Computed values

Compound & Symmetry & Case & Functional & Specific surface energy [J m-2] \\
\hline
SrCaTe4(100) & P4/nbm, no. 125 & thickness t = 6.8 Å & r²SCAN & 0.39 \\